Co$_3$Ni$_5$ in Pmm2 was studied in DFT-LDA, where its electronic density of states near the Fermi level (within about 0.4 eV) equals 1.291 states/eV per atom, its electron spin polarization in an energy window around E$_F$ equals -61.82 % and its largest atomic spin magnetic moment equals 1.638 Bohr magnetons. Within DFT-LDA, a neutral Y vacancy in Y$_3$In$_4$ in R$\bar{3}$ (28-atom cell) is found to have an electronic density of states near the Fermi level (within about 0.4 eV) of 0.642 states/eV per atom. Within r2SCAN-L, Ca3LaAl8 in R3m is found to have an electronic density of states near the Fermi level (within about 0.4 eV) of 0.513 states/eV per atom. Within optB88-vdW, Sn$_8$Ge$_7$Si in P3m1 (remark: doubtful) is found to have an electronic density of states near the Fermi level (within about 0.4 eV) of 0.160 states/eV per atom. Within DFT (PBEsol), Hf$_4$AlGe$_7$ in C2 is found to have an electronic density of states near the Fermi level (within about 0.4 eV) of 0.224 states/eV per atom. Within optB88-vdW, TaNb$_3$Ni$_4$Pt$_4$ in Pmm2 is found to have an electronic density of states near the Fermi level (within about 0.4 eV) of 0.673 states/eV per atom. A neutral Rh vacancy (site 1 of 2) in HfRh6Ga in P4/mmm (32-atom cell) was studied in r2SCAN+D3(BJ)-ATM, where its electronic density of states near the Fermi level (within about 0.4 eV) equals 0.849 states/eV per atom. Neutral Ag on the Mg site in MgY$_2$Ag$_5$ in I4/mmm (32-atom cell) was studied in r2SCAN+D3(BJ), where its electronic density of states near the Fermi level (within about 0.4 eV) equals 0.484 states/eV per atom. Within DFT (PBEsol), TiWRu$_3$CoNi$_2$ in P$\bar{4}$m2 is found to have an electronic density of states near the Fermi level (within about 0.4 eV) of 0.915 states/eV per atom and a mixing enthalpy with respect to P$\bar{4}$m2 TiWRu$_3$Co$_3$ and P$\bar{4}$m2 TiWRu$_3$Ni$_3$ of -0.980 meV per atom. Within OFR2, a Li atom occupying a Pd lattice site (4-fold site) in La$_2$Pd$_3$CuAl$_4$ in P$\bar{4}$m2 (1 in 12) is found to have an electronic density of states near the Fermi level (within about 0.4 eV) of 0.717 states/eV per atom. Within DFT (PBEsol), a neutral Si vacancy (site 4 of 4) in Zr$_3$NbSi$_4$C$_8$ in Pm (32-atom cell) (remark: doubtful: the average over energy may be far from the value at the Fermi level itself, and can even change the other way) is found to have an electronic density of states near the Fermi level (within about 0.4 eV) of 0.238 states/eV per atom. Within r2SCAN-L, Ir substituting for Pt in LaPtAl in Pnma (1 in 8) is found to have an electronic density of states near the Fermi level (within about 0.4 eV) of 0.496 states/eV per atom. A W atom occupying a Ta lattice site in K$_3$ScTa$_2$O$_9$ in P$\bar{3}$m1 (25% W) was studied in r2SCAN+D3(BJ)-ATM, where its electronic density of states near the Fermi level (within about 0.4 eV) equals 0.471 states/eV per atom. Neutral P on the Se site in ScZrPSe in R3m (52-atom cell) was studied in HSE06 hybrid DFT, where its electronic density of states near the Fermi level (within about 0.4 eV) equals 0.252 states/eV per atom. Within r2SCAN meta-GGA, Ta substituting for W (next to 9 Al and 3 Cu) in W2AgCuAl8 in P312 (1 in 6) is found to have an electronic density of states near the Fermi level (within about 0.4 eV) of 0.488 states/eV per atom. Within DFT (PBEsol), Ta$_5$Nb$_3$Co in Imm2 is found to have an electronic density of states near the Fermi level (within about 0.4 eV) of 0.975 states/eV per atom and a mixing enthalpy with respect to I4/mmm Ta$_8$Co and I4/mmm Nb$_8$Co of 2.896 meV per atom. ZrPtGe in Pnma was studied in v2-sregTM, where its electronic density of states near the Fermi level (within about 0.4 eV) equals 0.281 states/eV per atom. A Re atom occupying a Mo lattice site (next to 6 S) in MoVS$_3$Te in P$\bar{6}$m2 (1 in 6) was studied in HSE06+D3(BJ), where its electronic density of states near the Fermi level (within about 0.4 eV) equals 0.206 states/eV per atom, its electron spin polarization in an energy window around E$_F$ equals 29.32 %, its total magnetic moment per cell equals 6.979 Bohr magnetons and its largest atomic spin magnetic moment equals 1.253 Bohr magnetons. Within r2SCAN meta-GGA, a S atom occupying a C lattice site in La$_2$Ru$_2$CGe$_2$ in C2/m (1 in 4) is found to have an electronic density of states near the Fermi level (within about 0.4 eV) of 0.507 states/eV per atom. Within DFT-LDA, an Al atom occupying an Ir lattice site in Ba$_2$IrO$_4$ in I4/mmm (1 in 5) is found to have an electronic density of states near the Fermi level (within about 0.4 eV) of 0.433 states/eV per atom. A Zn atom occupying a Ge lattice site (7-fold site) in Y$_2$PtAl$_6$Ge$_4$ in R$\bar{3}$m (1 in 16) was studied in r2SCAN+rVV10 (remark: doubtful), where its electronic density of states near the Fermi level (within about 0.4 eV) equals 0.208 states/eV per atom. Within DFT (PBEsol), the neutral O interstitial in Au$_7$In$_6$Sb$_2$ in P$\bar{3}$m1 (45-atom cell) is found to have an electronic density of states near the Fermi level (within about 0.4 eV) of 0.349 states/eV per atom. Within r2SCAN meta-GGA, a neutral Bi vacancy in In$_5$Bi$_2$Te in Fmm2 (32-atom cell) is found to have an electronic density of states near the Fermi level (within about 0.4 eV) of 0.409 states/eV per atom. HfTi$_3$Ni$_3$Si$_5$ in Pm was studied in DFT (PBEsol), where its electronic density of states near the Fermi level (within about 0.4 eV) equals 0.671 states/eV per atom.